Simulation summary

Compound  System  Theory  Remark  Result
elementary step SiFI* → SiF* + I* at the Co/Si-terminated (110) surface of CoSi2  -  rev-vdW-DF2  not checked against measurements  energy change of the surface reaction, each species adsorbed on its own -0.61 eV
reaction Al(N(CH3)2)(Me-amd)* → Al(N(CH3)2)* + Me-amd* on Al/Cu-terminated η2-CuAl(001) (axes b < c < a)  Me-amd: N,N'-dimethylacetamidinate  RPBE//rev-vdW-DF2  this method puts whole depositions too far uphill  energy change of the surface reaction, each species adsorbed on its own -0.32 eV
hydroxylated α-Al2O3(0001), with 15.3 bridging OH per nm²  reaction O-H* + O-Al(iBu)2* → (O)2Al(iBu)* + isobutane (later ligand exchange; following O-H* + Al(iBu)3 → O-Al(iBu)2* + isobutane; the grafted Al is bonded to one O and one OH of the surface), 1.37 nm² cell  HSE06-D3(BJ)//r²SCAN+rVV10  not checked against measurements  reaction energy to the separated products 0.41 eV; ΔE_rxn,sep at the best site found -1.44 eV; reaction energy with the products still adsorbed -0.05 eV; desorption energy of the gaseous byproduct 0.46 eV
F-terminated Si(100)-(2×1), one F per dimer atom  etch step (*Si)2SiF2 + Cl(g) → (*Si)SiClF2 + *Si• (Cl• breaking the Si-Si back bond; once the site has reacted with 1 F2), 1.18 nm² cell  HSE06-D3(BJ)//r²SCAN+rVV10 with a CCSD(T) cluster correction  not checked against measurements; the path was followed in a higher electronic state; without the halogen atom's spin-orbit coupling  energy change from the separated reactants to the product -1.92 eV
reaction Al(CH3)2* + RuF5* → Al(CH3)2F* + RuF4* on the Al/Ru-terminated RuAl(110) surface  -  optB88-vdW//rev-vdW-DF2  this method puts whole depositions too far uphill  energy change of the surface reaction, each species adsorbed on its own -1.66 eV
reaction N2H4* + CH3O* → CH3OH* + NH2NH* on the Hf/N-terminated HfN(100) surface  -  optB88-vdW//rev-vdW-DF2  not checked against measurements  energy change of the surface reaction, each species adsorbed on its own 0.67 eV
bare CoO(100) surface  ligand transfer O* + SF4 → O-SF3* + F*, which hands F to a top Co atom (originally bonded to 5 O), 1.42 nm² cell  r²SCAN+rVV10  not checked against measurements; includes a rearrangement of the surface; other bonds change too  lowest reaction energy found among the sites, separated reactants to product -1.60 eV
loss of one H atom from adsorbed HCN to the Pt(111) surface, leaving CN* and H*  -  r²SCAN+rVV10//rev-vdW-DF2  not checked against measurements  energy change of the surface reaction, each species adsorbed on its own -0.10 eV
reaction SiN(CH2CH(CH3)(O))(CH3)2* → dmap* + Si* on Ni(111)  dmap: 1-dimethylamino-2-propoxide  optB88-vdW//rev-vdW-DF2  not checked against measurements  energy change of the surface reaction, each species adsorbed on its own -0.39 eV
loss of one F atom from adsorbed CF2C(O)O to the Ir(100) surface, leaving CFC(O)O* and F*  -  RPBE//rev-vdW-DF2  not checked against measurements  energy change of the surface reaction, each species adsorbed on its own -0.67 eV
reaction SiH4* → SiH3* + H* on Si-terminated NbSi2(10-12) precovered with 3.9 N(CH3)2 per nm²  1.53 nm² cell  RPBE//rev-vdW-DF2  not checked against measurements; the layer rearranges into a higher form than its reference, and a lower one may exist; it may split as it lands  energy change of the surface reaction, each species adsorbed on its own -0.45 eV
HfF4 (100) surface  ligand transfer F* + AlCl(CH3)2 → CH3* + AlFCl(CH3), which hands CH3 to a top Hf atom (originally bonded to 6 F; already with 2 CH3 in place of as many F), 1.52 nm² cell  RPBE//r²SCAN+rVV10  not checked against measurements; other bonds change too  energy of the adsorbed product state with respect to the separated reactants 1.12 eV
*CH4 → *CH3 + *H on NiAl(100) (Al-terminated)  -  RPBE//rev-vdW-DF2  not checked against measurements  energy change of the surface reaction, each species adsorbed on its own -0.40 eV
Al(CH2CHCH2)Cl* dissociation to AlCl* + CH2CHCH2* on Ni2Al3(10-11)-Al  -  rev-vdW-DF2  this method puts whole depositions too far uphill  energy change of the surface reaction, each species adsorbed on its own -0.35 eV
conversion of adsorbed CHCHCCHCH and adsorbed oxygen into adsorbed CHCHCCHC and adsorbed OH on Rh(100)  -  rev-vdW-DF2  not checked against measurements  energy change of the surface reaction, each species adsorbed on its own 0.35 eV
the reaction cyclo[CCCCHCHCH]* → CCHCHCHCC* on Si-terminated tetragonal WSi2(112) precovered with 14.5 Si per nm²  1.24 nm² cell  optB88-vdW//rev-vdW-DF2  not checked against measurements; the surface itself rearranges; the layer rearranges into a lower form than its reference; the layer rearranges into a higher form than its reference, and a lower one may exist; the search may have missed a lower arrangement of the layer  energy change of the surface reaction, each species adsorbed on its own 1.12 eV
amorphous-phase Zr2Al2O7  reaction Zr-O + HBr → Zr-Br + H-O of one molecule with one Zr-O bond, at one 2.17 Å bond picked as typical, with the attacked Zr bonded to 8 O, and the leaving O to 1 Al and 2 Zr at angles of 97° and 112° to the bond  r²SCAN+rVV10  this method missed its lab check on reaction energies; a learned potential made the glass; other bonds change too; the search is unsure in glasses with a metal; the molecule splits at another bond first; the attacked bond doesn't fully break  energy of the product minus that of the free molecule plus the empty glass 2.38 eV
surface reaction HCOOH(ads) → HCO(ads) + OH(ads) on N(CH3)2-covered Mo(110) (2.7 N(CH3)2 per nm²)  1.12 nm² cell  r²SCAN+rVV10//rev-vdW-DF2  not checked against measurements  energy change of the surface reaction, each species adsorbed on its own -1.69 eV
the reaction SiBr3* → SiBr2* + Br* on Sc/Si-terminated ScSi(010) (axes c < a < b)  -  optB88-vdW//rev-vdW-DF2  not checked against measurements  energy change of the surface reaction, each species adsorbed on its own -1.38 eV
hydroxylated bixbyite In2O3(111) with 3.4 bridging OH/nm²  reaction O-H* + O-In(NMe2)2* → (O)2In(NMe2)* + HNMe2 (later ligand exchange; following O-H* + In(NMe2)3 → O-In(NMe2)2* + HNMe2; the grafted In is bonded to two O of the surface), 1.78 nm² cell  r²SCAN+rVV10  not checked against measurements; other bonds change too  reaction energy to the separated products 2.18 eV; desorption energy E_des (gaseous product) 2.18 eV
the reaction AlCl* + H* → Al* + HCl* on Al-terminated D023-ZrAl3(110)  -  RPBE//rev-vdW-DF2  this method puts whole depositions too far uphill  energy change of the surface reaction, each species adsorbed on its own 1.42 eV
SiO2(0001) (α-quartz, bare, siloxane termination)  reaction AlMe3 → AlMe2* + Me* (dissociative adsorption), 1.44 nm² cell  HSE06-D3(BJ)//r²SCAN+rVV10 with a ωB97M-V cluster correction  not checked against measurements; another bond may react more easily; may be largely strain  relative energy of the product (non-interacting reactants taken as zero) 1.46 eV
amorphous Si2N2O surface with 1.7 NH2/nm², 3.4 OH/nm² and 3.4 NH/nm²  etch step (*NH)(*O)SiF2 + HF(g) → (*NH)SiF3 + *OH (HF breaking the Si-O back bond; once the site has reacted with 1 HF), at the Si that starts bonded to F at 1.58, F at 1.60, O at 1.62 and N at 1.68 Å, whose 1.62 Å bond breaks, 1.18 nm² cell  HSE06-D3(BJ)//r²SCAN+rVV10  not checked against measurements; its edge-sharing tetrahedra may be unusually reactive; one patch of a glass that a learned potential made; one site of one small amorphous model; the surface is metastable, as it has a lower form  E_rxn (product minus isolated reactants) -0.13 eV
NH2/NH-terminated a-Si3N4 (4.3 NH2 nm⁻², 4.3 NH nm⁻²)  etch step (*N)3Si(NH2) + HF(g) + H2O(g) → (*N)2SiF(NH2) + *NH + H2O(g) (HF breaking the Si-N back bond, with H2O as the proton's relay), at the Si that starts bonded to N at 1.73, N at 1.73, N at 1.79 and N at 1.79 Å, whose 1.79 Å bond breaks, 1.16 nm² cell  r²SCAN+rVV10  not checked against measurements; one patch of a glass that a learned potential made; one site of one small amorphous model; the product has a lower form; the surface is metastable, as it has a lower form  ΔE_rxn (separated reactants → separated products, best site found) -2.14 eV
Si0.5Ge0.5(100)-(2×1):H (one H per dimer atom)  etch step (*Ge)GeH3 + *Ge-H → *Ge + *Ge + GeH4(g) (GeH4 leaving, with a neighbour's H; once the site has reacted with 2 H2), 1.22 nm² cell  HSE06-D3(BJ)//r²SCAN+rVV10  r2SCAN+rVV10 missed its lab check on desorption; may include the relief of strain in an etched pit; one random arrangement of the alloy  reaction energy to separated products 1.61 eV; desorption energy E_des of the volatile product 0.38 eV
the reaction CH3CH2I* → C2H5* + I* on Ru(0001) precovered with 3.1 Me-amd per nm²  1.59 nm² cell, Me-amd: N,N'-dimethylacetamidinate  rev-vdW-DF2  not checked against measurements  energy change of the surface reaction, each species adsorbed on its own -1.26 eV
amorphous Si30B8O72 (borosilicate glass, 4 B : 15 Si)  reaction Si-O + HCl → Si-Cl + H-O of one molecule with one Si-O bond, at one 1.62 Å bond picked for a low transition state, with the attacked Si bonded to 4 O, and the leaving O to 1 B and 1 Si at an angle of 136° to the bond  PBE0-D3(BJ) on r²SCAN+rVV10 geometries  the same calculation in r2SCAN+rVV10 missed its lab check on reaction energies; the glass is a bond-switching model  energy of the product minus that of the free molecule plus the empty glass 0.09 eV
ZnF2(110) with one added ZnF2 unit  ligand transfer F* + SiCl2(CH3)2 → Cl* + SiFCl(CH3)2, which hands Cl to the added Zn atom (originally bonded to 5 F), 1.65 nm² cell  RPBE//r²SCAN+rVV10  not checked against measurements; the product has a lower form  reaction energy at infinite separation of both reactants and products -1.01 eV; desorption energy of the product molecule -0.11 eV
amorphous Al2SiO5  reaction Al-O + HBr → Al-Br + H-O of one molecule with one Al-O bond, at one 1.92 Å bond picked for a low transition state and for a low product, with the attacked Al bonded to 5 O, and the leaving O to 3 Al at angles of 124° and 127° to the bond  rev-vdW-DF2 on r²SCAN+rVV10 geometries  the same calculation in r2SCAN+rVV10 missed its lab check on reaction energies; a learned potential made the glass; other bonds change too; the search is unsure in glasses with a metal  energy of the product minus that of the free molecule plus the empty glass -0.63 eV
reaction CuI* + Al* → AlI* + Cu* on Al-terminated θ-CuAl2(001) precovered with 15.7 Al per nm²  1.46 nm² cell  RPBE//rev-vdW-DF2  this method puts whole depositions too far uphill; the surface itself rearranges; it may split as it lands; an adsorbed state may be short-lived  energy change of the surface reaction, each species adsorbed on its own -0.21 eV
decomposition of SiCl2* to SiCl* + Cl* over Co/Si-terminated CoSi(100) in the presence of preadsorbed atomic oxygen (10.2 atoms/nm²)  1.17 nm² cell  optB88-vdW//rev-vdW-DF2  not checked against measurements; the surface itself rearranges; the layer rearranges into a lower form than its reference; an adsorbed state may be short-lived; may include a further rebuilding of the surface  energy change of the surface reaction, each species adsorbed on its own -0.14 eV
β-ZrF4 (100) facet  ligand transfer F* + SiCl4 → Cl* + SiFCl3, which hands Cl to a top Zr atom (originally bonded to 6 F; already with 2 Cl in place of as many F), 1.54 nm² cell  rev-vdW-DF2//r²SCAN+rVV10  not checked against measurements; other bonds change too  reaction energy at infinite separation of both reactants and products -0.24 eV